DFT results

formula & space group & case & functional & result \\
\hline
hexagonal NbReS$_4$ & P$\bar{6}$m2, #187 & - & r²SCAN & density of states within about 0.2 eV of the Fermi level 0.693 states/eV per atom \\
Cu3Au-type PtNi$_3$ & - & - & PBEsol & density of states within about 0.2 eV of the Fermi level 1.626 states/eV per atom; spin polarisation near the Fermi level -69.31 %; largest spin moment on one atom 0.717 μB \\
Hf2Ti3N5 & R-3m & +1% biaxial strain in the (0001) plane & PBE & density of states within about 0.2 eV of the Fermi level 0.408 states/eV per atom; energy relative to the unstrained cell 3.028 meV/atom; mean in-plane stress, positive in tension 4.542 GPa \\
tetragonal Fe$_2$Co$_2$PtAu$_3$ & P4mm, #99 & - & r²SCAN & density of states within about 0.2 eV of the Fermi level 0.466 states/eV per atom; spin polarisation near the Fermi level -59.27 %; largest spin moment on one atom 3.288 μB \\